Crystal; Symmetry; Functional; Volume [Å³/atom]
FeCl₄; Cmmm; r²SCAN+rVV10; 22.5
WPt₂Co; Cmmm; EAM (force field); 14.6
Nb₂WMo; C2/m; HSE06; 16.5
Ba₂P; I4₁/amd; PBEsol; 46.0